Calculated properties

trigonal Ta₂MoSi₂C₅ (P3m1, no. 156)
functional: PET-MAD-S 1.6 (machine-learned potential)
Hill shear modulus: 88.02 GPa
Young's modulus (Voigt–Reuss–Hill average): 231.6 GPa
elastic tensor component C11: 337.8 GPa
elastic tensor component C12: 102.8 GPa
elastic tensor component C13: 161.3 GPa
elastic tensor component C33: 372.7 GPa

tetragonal FePd₆Al (P4/mmm, no. 123)
functional: PBEsol+DMFT
largest screened d-shell local moment in the paramagnetic phase: 2.918 μB
instantaneous d-shell moment (maximum over sites): 3.032 μB

CrIr2Rh (I4/mmm)
functional: PET-OMat-S (machine-learned potential)
elastic tensor component C44: 222.7 GPa
isotropic Poisson ratio (VRH): 0.241
speed of sound (longitudinal, polycrystalline): 5.587 km s⁻¹
vt (polycrystal): 3.263 km s⁻¹
ΘD (elastic): 449.5 K

Au2Cu2Sn3Bi (P3m1), (11-20) surface, 10.7 Å film
functional: BEEF-vdW
remark: doubtful: it includes the strain energy of another functional's geometry
surface formation energy: 0.64 J/m2

tetragonal Hf₃ZrC₄ (P4/mmm, no. 123), neutral C vacancy (next to 5 Hf and 1 Zr), supercell of 32 atoms
functional: r2SCAN
mean outward relaxation of the nearest neighbours around the defect: 0.074 angstrom
max. displacement of host atoms: 0.076 angstrom

monoclinic Fr₂GeAs₂ (C2/c, no. 15)
functional: RS-DDH
calculated largest energy gap near the Fermi level: 1.677 eV
calculated occupied-unoccupied gap: 1.677 eV

orthorhombic BaY₃Ru (Pmma, no. 51), (001) surface, t_film = 19.9 Å
functional: BLYP
workfunction: 0.94 eV

2H-CuAlO2 (P63/mmc), S substituting for O, 1 in 16
functional: r2SCAN
calculated largest energy gap near the Fermi level: 2.211 eV
calculated occupied-unoccupied gap: 2.211 eV

trigonal InGa₅Sb₆ (P3m1, no. 156), neutral Ga vacancy (site 3 of 5), 48 atoms per supercell, pure elements as reference
functional: MACE-MPA-0 (machine-learned potential)
defect formation energy: 1.42 eV

orthorhombic MgF₂ (Pbcn, no. 60), substitutional Ag impurity at the Mg site, on 1 of 8 sublattice sites
functional: HSE06
calculated largest energy gap near the Fermi level: 4.478 eV
calculated occupied-unoccupied gap: 2.451 eV
net magnetic moment of the simulation cell (spin only): 1 μB
largest atomic spin magnetic moment: 0.688 μB
experimental value: undoped MgF2 (P42/mnm): band gap = 12.0 eV

hexagonal MgPbSSe (P6̄m2, no. 187)
functional: SCAN+rVV10
remark: doubtful: it includes the strain energy of another functional's geometry
formation energy from the elements: -0.99 eV/atom

tetragonal LaCoIrGe₂ (I4̄m2, no. 119), (100) surface, t_film = 8.2 Å
functional: PBEsol
D(E) averaged from about 0.2 eV below to about 0.2 eV above EF: 0.656 states/eV per atom

K2LiRhH6 (Fm-3m)
functional: PBEsol
orientationally averaged electronic relative permittivity εr,∞: 3.977
orientationally averaged refractive index in the long-wavelength limit: 1.994
Δn (ne − no): 0.000

monoclinic CaPdAu (C2/m, no. 12), substitutional Cd impurity at the Au site, on 1 of 12 sublattice sites
functional: optB88-vdW
remark: doubtful: it includes the strain energy of another functional's geometry
substitutional energy: 0.56 eV

rhombohedral Ge₅S₂Se₂Te (R3m, no. 160), neutral S vacancy (site 1 of 2), 40 atoms per supercell, pure elements as reference
functional: PET-OMat-S (machine-learned potential)
defect formation energy: 2.04 eV

tetragonal BaZn₂AlGe (I4mm, no. 107), (100) surface, t_film = 13.3 Å
functional: r2SCAN
mean NN distance: 2.760 angstrom
film thickness (nucleus to nucleus): 11.53 angstrom
minimum nearest-neighbour distance: 2.520 angstrom

tetragonal V₂FeNi₃Zn₆ (I4mm, no. 107)
functional: r2SCAN
remark: doubtful
calculated band-gap energy: 0.00 eV

orthorhombic TiNb₅Co₃Ni₃ (Imm2, no. 44)
functional: WC
D(E) averaged from about 0.4 eV below to about 0.4 eV above EF: 1.032 states/eV per atom

monoclinic BiRhBr₆ (C2, no. 5)
functional: HSE06+D3
calculated band-gap energy: 2.43 eV

monoclinic RhNbSe₂Te₂ (Pm, no. 6), 2D sheet, 2-layer
functional: r²SCAN+rVV10
D(E) averaged from about 0.2 eV below to about 0.2 eV above EF: 0.123 states/eV per atom

rhombohedral In₅NP₄ (R3m, no. 160), (112̄0) surface, t_film = 4.0 Å
functional: PBEsol
E_vac − E_CBM: 3.80 eV

orthorhombic PtPdSi₂ (Pmc2₁, no. 26), (010) surface, t_film = 18.0 Å
functional: r2SCAN
D(E) averaged from about 0.2 eV below to about 0.2 eV above EF: 0.404 states/eV per atom

monoclinic HfZrGa₂ (Cc, no. 9), substitutional Si impurity at the Ga site (next to 2 Ga, 3 Hf and 4 Zr), on 1 of 16 sublattice sites
functional: BEEF-vdW
D(E) averaged from about 0.4 eV below to about 0.4 eV above EF: 0.570 states/eV per atom

Ti3WMo2B4 (Amm2), neutral H interstitial, 30-atom cell
functional: HSE06
D(E) averaged from about 0.4 eV below to about 0.4 eV above EF: 0.224 states/eV per atom

trigonal Mo₂C (P3̄1m, no. 162), substitutional N impurity at the C site (site 1 of 2), on 1 of 9 sublattice sites
functional: r2SCAN
substitutional energy: -0.60 eV

orthorhombic Sr₂MgRh₄As₃ (C222, no. 21), substitutional Ga impurity at the As site (4-fold site), on 1 of 9 sublattice sites
functional: PBEsol
substitutional energy: 0.47 eV

orthorhombic TiW₅AlCu (Pmm2, no. 25)
functional: PBEsol+DMFT
largest screened d-shell local moment in the paramagnetic phase: 0.123 μB
instantaneous d-shell moment (maximum over sites): 1.596 μB
mass enhancement factor: 1.031

NiAgCu2In2 (P3m1)
functional: r²SCAN+SOC
D(E) averaged from about 0.4 eV below to about 0.4 eV above EF: 0.339 states/eV per atom

tetragonal PtPd₂Al (I4/mcm, no. 140)
functional: PET-OMAD-S (machine-learned potential)
remark: without LO-TO splitting
highest-frequency Γ mode without LO–TO splitting: 288 cm⁻¹

trigonal Ag₂Cu₇ (P3̄1m, no. 162), (112̄0) surface, t_film = 4.6 Å
functional: HSE06
remark: doubtful
workfunction: 4.32 eV

hexagonal Sc₄GaC₂Bi (P6̄m2, no. 187), (112̄0) surface, t_film = 8.4 Å
functional: HISS
remark: doubtful: it includes the strain energy of another functional's geometry
surface formation energy: 1.47 J/m2

rhombohedral CsO₃Cl (R3m, no. 160), (112̄0) surface, t_film = 6.3 Å
functional: HSE06@PBE
ionization potential (IP): 7.34 eV